First-principles data

| Formula | System | Functional | Remark | Result |
|---|---|---|---|---|
| low-cristobalite SiO$_2$ (101) facet terminated by single silanols at 4.9/nm² | O atom (in C2H7O3Si; bonded to C and Si; one of 2 alike) of the adsorbed product of the step O-Si(nPr)(OMe)2* + H2O → O-Si(OH)(OMe)2* + C3H8 (earlier: Si(nPr)(OMe)3 binds at O-H and loses OMe as MeOH), surface coverage 0.61 nm⁻² | r2SCAN ΔSCF on r2SCAN+rVV10 geometries | not checked against measurements; the product may have lower forms | core-level O 1s binding-energy shift (relative to O bonded to C and Si in gaseous Si(nPr)(OMe)3) 0.43 eV |
| amorphous Ga-Zn oxide (Ga:Zn = 5:1) | O atom (neighbours Ga at 1.82 Å (which has 4 O), Ga at 1.91 Å (5 O), Ga at 1.95 Å (5 O); 3.56 Å from the defect) at an O vacancy holding one H (charge -1; as H on metal; the missing O was bonded to 3 Ga; nearest metals Ga at 1.8 Å, Ga at 1.8 Å, Ga at 2.5 Å, Ga at 3.4 Å and Ga at 3.7 Å) | HSE06 ΔSCF on r2SCAN geometries | not checked against measurements; a learned potential made the glass; metals trap two of the electrons; without the cell's charged background, about 0.2 eV higher per unit of positive charge | core-level O 1s binding-energy shift (relative to its element's mean in the defect-free film) -0.28 eV |
| amorphous In-Ga oxide (In:Ga = 2:1) | O atom (neighbours Ga at 1.86 Å (which has 3 O), In at 2.06 Å (5 O), In at 2.11 Å (5 O); 2.39 Å from the defect) at an O vacancy (charge 0; the missing O was bonded to 2 In and 1 Ga; nearest metals Ga at 1.6 Å, In at 1.9 Å, In at 2.6 Å, Ga at 3.1 Å and In at 3.6 Å) | HSE06 ΔSCF on r2SCAN geometries | not checked against measurements; a learned potential made the glass | core-level O 1s binding-energy shift (relative to its element's mean in the defect-free film) -0.26 eV |
| SiO$_2$ on Si$_{0.5}$Ge$_{0.5}$(001) biaxially strained to the Si lattice constant | O atom (bonded to 2 Si at 1.62 to 1.64 Å with an angle of 138°; 2.5 Å from the defect's centre; 0.8 Å into the Si0.5Ge0.5 from the interface) at interstitial H (charge -1; 1.0 Å into the amorphous SiO2 from the interface) in a stack | r2SCAN ΔSCF on HSE06 geometries | atoms' shifts narrowly missed their lab check; one small model of the interface; the alloy is an ordered stand-in; includes a wider rearrangement of the stack; atoms move off their sites | core-level O 1s binding-energy shift (relative to the same atom without the defect) -0.31 eV |
| amorphous In-Ga-Zn-O (In:Ga:Zn = 5:1:3) | O atom (neighbours Ga at 1.83 Å (which has 4 O), In at 2.08 Å (6 O), In at 2.14 Å (5 O), In at 2.34 Å (6 O); 2.61 Å from the defect) at interstitial H (charge -1; as H on metal; nearest metals In at 2.0 Å, In at 2.0 Å, Zn at 2.6 Å, Zn at 3.0 Å and Ga at 3.2 Å) | HSE06 ΔSCF on r2SCAN geometries | not checked against measurements; a learned potential made the glass; usually not the lowest form at this charge; without the cell's charged background, about 0.2 eV higher per unit of positive charge | core-level O 1s binding-energy shift (relative to its element's mean in the defect-free film) 0.14 eV |
| hydroxyl-covered hexagonal La$_2$O$_3$(0001) bearing 10.0 OH groups per square nanometer | surface O atom (bonded to 2 H and 2 La; donating an H bond to F, donating an H bond to O; 0.2 Å above the adsorbate-free surface's top heavy atom) beside the adsorbed product of the step O-H* + WF6 → O-WF5* + HF, surface coverage 0.83 nm⁻² | PBEsol ΔSCF on r2SCAN+rVV10 geometries | its lab check passed, but had no case like this; one of several forms of this termination; the surface is metastable, as it has a lower form; the substrate's O line converged slowly; the product may have lower forms; a little less sure, as it converged slowly | core-level O 1s binding-energy shift (relative to the substrate's own line) 3.73 eV |
| a-InZnO (In:Zn = 2:1) | O atom (neighbours Zn at 2.06 Å (which has 4 O), In at 2.12 Å (5 O), In at 2.17 Å (6 O), In at 2.37 Å (6 O)), quenched, defect-free, sample ID 6 | r2SCAN ΔSCF | not checked against measurements; a learned potential made the glass | core-level O 1s binding-energy shift (relative to its element's mean in the defect-free film) -0.42 eV |
| amorphous Ga-Zn oxide (Ga:Zn = 2:1) | O atom (neighbours Ga at 1.84 Å (which has 4 O), Ga at 1.87 Å (4 O), Zn at 2.06 Å (2 O); 3.32 Å from the defect) at an O vacancy (charge 0; the missing O was bonded to 2 Ga and 2 Zn; nearest metals Zn at 1.6 Å, Zn at 1.6 Å, Ga at 1.9 Å, Ga at 2.5 Å and Ga at 3.5 Å) | LAK ΔSCF on r2SCAN geometries | not checked against measurements; a learned potential made the glass | core-level O 1s binding-energy shift (relative to its element's mean in the defect-free film) 0.32 eV |
| Al2O3 on 4H-SiC(0001) | O atom (bonded to 3 Al at 1.78 to 1.85 Å; 3.2 Å from the defect's centre; 2.7 Å into the amorphous Al2O3 from the interface at the Si face (0001) of 4H-SiC) at an O vacancy (charge +2; 2.9 Å into the amorphous Al2O3 from the interface at the Si face (0001) of 4H-SiC) in a stack | PBEsol ΔSCF on HSE06 geometries | atoms' shifts narrowly missed their lab check; one small model of the interface; includes a wider rearrangement of the stack; atoms move off their sites | core-level O 1s binding-energy shift (relative to the same atom without the defect) 0.79 eV; initial-state part of the O 1s shift (relative to the same atom without the defect) 0.72 eV; final-state (screening) part of the O 1s shift (relative to the same atom without the defect) 0.07 eV |
| bare, unpassivated (001) surface of the monoclinic polymorph of HfO$_2$ | O atom (in CHO2; bonded to C, and to Hf of the surface; one of 2 alike) of reacted HCOOH (split into CHO2 (on Hf) and H (on O)), surface coverage 0.95 nm⁻² | PBEsol ΔSCF on r2SCAN+rVV10 geometries | not checked against measurements; the surface is metastable, as it has a lower form; other products may be lower | core-level O 1s binding-energy shift (relative to O bonded to C in gaseous HCOOH) -0.62 eV |
| amorphous HfO$_2$ on single-layer WSe$_2$ | O atom (bonded to 3 Hf at 1.99 to 2.17 Å; 0.2 Å from the defect's centre; 6.2 Å into the amorphous HfO2 from the interface) at an O vacancy (charge +2; 6.4 Å into the amorphous HfO2 from the interface) in a stack | HSE06 ΔSCF on HSE06+D3(BJ) geometries | atoms' shifts narrowly missed their lab check; one small model of the interface; includes a wider rearrangement of the stack; an unsure alignment; atoms move off their sites; the defect has rebonded away from its first site | core-level O 1s binding-energy shift (relative to the same atom without the defect) 0.39 eV |
| a-InGaO (In:Ga = 1:1) | O atom (neighbours Ga at 1.80 Å (which has 4 O), In at 2.05 Å (5 O), In at 2.21 Å (6 O)), quenched, defect-free, sample ID 8 | HSE06 ΔSCF on r2SCAN geometries | not checked against measurements; a learned potential made the glass | core-level O 1s binding-energy shift (relative to its element's mean in the defect-free film) -0.02 eV |